At the SG4 level, ScMn2C2 (Fddd) shows a density of states within about 0.4 eV of the Fermi level of 0.708 states/eV per atom.

At the r2SCAN level, a (001) surface slab of Fe3Co4 (about 10 Å thick ({100} on the underlying cubic axes)) shows a work function of 4.04 eV.

According to rVV10, a two-dimensional crystal of germanium monosulfide (P63mc, hexagonal) (1 layer) has a formation energy of -0.24 eV/atom.

According to CAM-B3LYP, neutral antisite Se on the Sn sublattice (next to 4 S and 2 Se) in VSn3S6Se2 (Cm, monoclinic) (24-atom cell) has a calculated widest gap near the Fermi level of 3.675 eV, a calculated gap between filled and empty levels of 3.675 eV, a net spin moment of the cell of 2 μB and a largest spin moment on one atom of 1.845 μB.

At the DD-r2SCANH level, ordered Mg0.4Zn0.6S0.2Se0.8 (R3m, rhombohedral) shows a calculated widest gap near the Fermi level of 3.317 eV and a calculated gap between filled and empty levels of 3.317 eV.

According to vdW-DF-C09, the (001) surface of potassium hexabromoosmate (C2/m, monoclinic) (11.9 Å film) (remark: doubtful: it includes the strain energy of another functional's geometry) has a surface energy of 0.21 J/m2.

At the MS-B86bl level, the (100) surface of YB2C (Pbam, orthorhombic) (10.0 Å film) (remark: doubtful: it includes the strain energy of another functional's geometry) shows a surface energy of 2.40 J/m2.

According to PBEsol, Ba2Ga3Si (P-6m2, hexagonal) has a volume of 26.9 Å³/atom.